Within Boltzmann equation in PET-MAD, on a structure that the potential relaxed and DFT didn't, Cu2MgTiSe4 (P-42m) (temperature: 300) is found to have a ratio of coherences' conductivity κC to total lattice thermal conductivity at 300 K (Boltzmann equation, machine-learned force field) of 0.98 %, a fractional four-phonon scattering rate Γ4/Γ_tot of heat-carrying phonons at 300 K from the Boltzmann transport equation (BTE) using an ML interatomic potential of 15.3 %, a phonon mean free path at 50% cumulative lattice thermal conductivity at 300 K (BTE, machine-learning potential) of 93.2 nm, a MLIP lattice thermal conductivity in the a direction at 300 K from the phonon BTE of 5.52 W/(m·K), a MLIP-based phonon thermal conductivity in the b direction at 300 K from Boltzmann transport theory of 5.52 W/(m·K) and a c-axis phonon thermal conductivity κph at T = 300 K (Boltzmann transport equation, MLFF) of 5.03 W/(m·K). Within Boltzmann equation in PET-MAD, on a structure that the potential relaxed and DFT didn't, Tl4Al3Si3O12F (P-43n) (temperature: 300) is found to have a ratio of coherences' conductivity κC to total lattice thermal conductivity at 300 K (Boltzmann equation, machine-learned force field) of 39.96 %, a fractional four-phonon scattering rate Γ4/Γ_tot of heat-carrying phonons at 300 K from the Boltzmann transport equation (BTE) using an ML interatomic potential of 17.6 %, a phonon mean free path at 50% cumulative lattice thermal conductivity at 300 K (BTE, machine-learning potential) of 2.2 nm, a MLIP lattice thermal conductivity in the a direction at 300 K from the phonon BTE of 1.34 W/(m·K), a MLIP-based phonon thermal conductivity in the b direction at 300 K from Boltzmann transport theory of 1.34 W/(m·K) and a c-axis phonon thermal conductivity κph at T = 300 K (Boltzmann transport equation, MLFF) of 1.34 W/(m·K). RhSbAs (P2_1/c) (carriers: holes, per-atom: 0.05) was studied in r2SCAN, where its superconducting critical temperature Tc at a hole concentration of 0.05 per atom in r2SCAN equals 0.7 K, its Tc (anisotropic, r2SCAN, 0.05 holes/atom) equals 0.8 K, its r2SCAN electron-phonon coupling constant λ at a doping of 0.05 holes per atom equals 0.41 and its logarithmic average frequency of the Eliashberg function α²F(ω) from r2SCAN with 0.05 doped holes per atom equals 15.6 meV. Within r2SCAN, Sn2PbAs2 (R-3m) is found to have a majority-minus-minority spin polarisation of the current of 0.00 %, a minimum plasma energy ħω_p over all directions of 3.99 eV, a free-carrier plasma frequency along the direction where it is highest of 4.96 eV, a resistivity–mean free path product of 24.4 10⁻¹⁶ Ω m², a ρ0λ along the optimal transport axis of 19.8 10⁻¹⁶ Ω m² and a ρλ along the worst axis of 27.6 10⁻¹⁶ Ω m². Within G₀W₀@r2SCAN, GeIrSe (P2_1/c) is found to have a computed difference between the direct and fundamental G0W0 band gaps without excitonic effects of 0.29 eV. PbIn2CdP4 (I-42m) (temperature: 300) was studied in Boltzmann equation in PET-MAD, on a structure that the potential relaxed and DFT didn't, where its mean lattice thermal conductivity κL at 300 K (BTE, machine learning potential) equals 22.15 W/(m·K), its κph at 300 K along the most thermally conductive direction, from the BTE using a machine learning potential (MLP) equals 22.38 W/(m·K), its lattice thermal conductivity along the least conductive direction at 300 K (BTE, machine-learned potential) equals 21.67 W/(m·K), its ratio of largest to smallest principal lattice thermal conductivity at 300 K from the phonon Boltzmann equation with a machine-learnt potential equals 1.03, its Tr(κL)/3 of the isotope-pure crystal at 300 K from the phonon Boltzmann equation with an ML interatomic potential equals 22.61 W/(m·K) and its mean frequency-normalised phonon linewidth at 300 K from MLIP-based Boltzmann transport equals 0.38 %. BiAl2In3Sb4 (R3m) was studied in HSE06+D3, where its formation energy per atom equals -0.09 eV atom⁻¹. WTeSe (P-3m1) was studied in r2SCAN+rVV10, where its density equals 9.36 g/cm3 and its E_coh equals 4.85 eV atom⁻¹. ZrMg6S8 (Fm-3m) was studied in HSE06, where its net magnetization equals 0.00 μB/atom. CoNi5H3 (P31m) was studied in r2SCAN, where its largest atom-resolved magnetic moment equals 1.90 μ_B, its magnetisation μ0M equals 0.00 T, its unsigned degree of spin polarisation at EF equals 0.00 % and its energy change from FM to the most stable non-FM ordering equals -5 meV per magnetic atom. A (11-20)-oriented surface of WTe (P6_3/m) was studied in r2SCAN+rVV10, where its surface formation energy equals 0.20 J m⁻². Within r2SCAN+D4, LiP (lithium monophosphide) (P3_221) is found to have a density of 1.97 g/cm3 and an E_hull (compound itself excluded from the hull) of 142 meV/atom. As measured, LiP (LiAs type, P21/c) has a density of 2.022 g/cm³ (single crystal, X-ray density, X-ray diffraction). ordered Mg2.5Zn0.5Sb2 (P3m1) (temperature: 300, bands: hse06, carriers: electrons, doping: 19) was studied in AMSET without the carriers' screening of phonons (r2SCAN's bands fitted to HSE06's, with spin-orbit coupling), where its AMSET thermopower at n = 10¹⁹ cm⁻³ and T = 300 K equals -231 μV/K, its AMSET-calculated power factor (PF) at 300 K, maximised over electron concentration equals 17.1 μW/(cm K²), its maximum n-type power factor along the best axis at 300 K (AMSET) equals 18.9 μW/(cm K²), its ratio of the maximum n-type power factor along the best axis to the worst-axis power factor at the same carrier concentration (AMSET, 300 K) equals 1.4 and its maximum n-type thermoelectric figure of merit at 300 K for an assumed κL equals 0.39. Mo3Ta (P4/nmm) (spin-orbit: if heavy) was studied in the bands' velocities (r2SCAN, with PBEsol's spin-orbit correction), where its Drude plasma frequency from r2SCAN, SOC-corrected where applicable equals 6.27 eV. Within HSE06, Bi2TeS2 (R3m) is found to have a computed bandgap of 1.33 eV. CuCo2 (Immm) was studied in r2SCAN, where its largest atom-resolved magnetic moment equals 1.94 μ_B, its magnetisation μ0M equals 1.30 T, its unsigned degree of spin polarisation at EF equals 58 % and its energy change from FM to the most stable non-FM ordering equals 157 meV per magnetic atom. SbAsS3 (P2_1) was studied in r2SCAN+rVV10, where its density equals 3.70 g/cm3, its E_hull (compound itself excluded from the hull) equals 26 meV/atom and its E_coh equals 3.24 eV atom⁻¹. As measured, SbAsS3 (getchellite, P21/c) has a density of 4.02 g/cm³ (from X-ray cell). BaSbI (P2_1/m) was studied in r2SCAN+rVV10, where its average volume per atom equals 37.7 Å³/atom. Within r2SCAN, GaSi4As (Imm2) is found to have a formation energy per atom of -0.09 eV atom⁻¹. Within r2SCAN, Y2Sr2N3 (R-3m) is found to have a G of 23 GPa and an E of 61 GPa. Within r2SCANh, PbSiO3 (lead metasilicate) (Pm-3m) is found to have a static εr of 94.7. SnZr3O8 (P-4m2) was studied in a calculation of effective masses (r2SCAN on HSE06's structure, without spin-orbit coupling), where its VB1–VB2 splitting at the VBM equals 0.24 eV. Within r2SCAN, from the elastic constants, Cs28HgZn7P14 (R-3) is found to have a longitudinal sound velocity vl (polycrystalline average) of 2.47 km/s, a S-wave velocity VS of the polycrystalline aggregate of 1.31 km/s and a Debye characteristic temperature from elastic data of 123 K. Eu2BN2Br (R-3m) was studied in r2SCAN, where its density equals 5.64 g/cm3, its E_hull (compound itself excluded from the hull) equals -41 meV/atom and its E_coh equals 5.17 eV atom⁻¹.